{"compound": "MgZn3Se2Te2", "space_group": "P3m1", "system": "-3.6% biaxial strain in the (0001) plane", "method": "PBEsol0", "calculated bandgap [eV]": 2.09}
{"compound": "Ca4LaB3O10", "space_group": "Cm", "system": "10 GPa", "method": "HSE06", "calculated bandgap [eV]": 6.47}
{"compound": "Z phase (TaCrN)", "method": "HISS", "calculated bandgap [eV]": 0.00}
{"compound": "SnSiS2Se2", "space_group": "C2", "method": "HSE06", "calculated bandgap [eV]": 2.82}
{"compound": "Ta2VCu", "space_group": "P4_2/mmc", "method": "HSE06", "calculated bandgap [eV]": 0.00}
{"compound": "RbO", "space_group": "Immm", "system": "in the CsO lattice", "method": "HSE06@PBE", "calculated bandgap [eV]": 3.22}
{"compound": "AlNbO4", "space_group": "F-43m", "system": "in the AlVO4 lattice", "method": "evGW0@PBEsol", "calculated bandgap [eV]": 7.72}
{"compound": "Fe7Al2", "space_group": "P-3m1", "system": "6 GPa", "method": "r²SCAN+rVV10", "calculated bandgap [eV]": 0.00}
{"compound": "Pb3SnSe4", "space_group": "Cmmm", "method": "M05-2X", "calculated bandgap [eV]": 2.40}
{"compound": "Si7C", "space_group": "Pmm2", "system": "-1.6% uniaxial strain along [100]", "method": "PBEsol", "calculated bandgap [eV]": 0.00}
{"compound": "Mg2HgZn2S5", "space_group": "R3m", "method": "HSE06", "calculated bandgap [eV]": 2.12}
{"compound": "InH3", "space_group": "Immm", "method": "HSE12s", "calculated bandgap [eV]": 0.00}